Simulation summary

free-standing ZrO2 slab (parent phase: monoclinic P21/c, orientation: (001), cation layers: 6), 2×1 cell, bare, doped with 2 N for O and 1 O vacancy per 54 Å² cell, dopants in the second cation layer; PBEsol on r2SCAN+rVV10 geometries (remark: the same calculation in r2SCAN+rVV10 missed its lab check; includes a move of the O vacancy to the surface; the doped film is only metastable with the dopants in the middle); segregation energy (mid-slab reference, negative values favourable): -0.211 eV per N